Calculated properties

At the DFT (r2SCAN) level, a Ga atom (neighbours O at 1.82, 1.84, 1.87 and 1.88 Å; nearest metal Zn at 2.81 Å) in a-InGaZnO4 at a low density of 4.75 g/cm³ (non-defective cell, melt-quench realization 4) (remark: not checked against measurements; a learned potential made the glass) shows a ΔEB(Ga 1s, initial state) with respect to the pristine-film Ga average of -0.11 eV.
According to DFT (r2SCAN), a Ga atom (bonded to 4 O; to 5 O without the defect; 3.82 Å from the defect) at an O vacancy (charge +2; the missing O was bonded to 3 Ga; nearest metals Ga at 2.4 Å, Ga at 2.4 Å, Ga at 3.0 Å, Ga at 3.2 Å and Ga at 3.5 Å) in amorphous Ga2O3 (remark: not checked against measurements; a learned potential made the glass; includes a lasting rearrangement of the glass; without the cell's charged background, about 0.2 eV higher per unit of positive charge; with the core hole its sign may differ) has a ΔEB(Ga 1s, initial state) with respect to the pristine-film Ga average of 0.04 eV and a defect-induced initial-state shift in the Ga 1s binding energy of the same atom of -0.08 eV.